Calculated properties

a single Ir adatom at a B step (with a triangular microfacet) of Al(111)
functional: r2SCAN+rVV10
remark: the adatom is metastable, as it's lower once it enters or rearranges the surface
distance to the nearest Al atom at the step's foot: 2.30 Å
magnitude of the Hirshfeld-partitioned spin moment at the step foot: 0.00 Bohr magnetons